DFT results

When the reaction C2H2* → 2 CH* on Al/Cu-terminated η2-CuAl(001) (axes b < c < a) is calculated with r²SCAN+rVV10//rev-vdW-DF2 (remark: not checked against measurements), the ΔE_rxn (species adsorbed separately) is 0.04 eV.
When the elementary step O₃* → O₂* + O* on CO-covered Rh(111) with 9.9 preadsorbed CO per nm² (supercell area of 1.01 nm²) is calculated with RPBE//rev-vdW-DF2 (remark: not checked against measurements; it may split as it lands), the ΔE_rxn (species adsorbed separately) is -1.76 eV.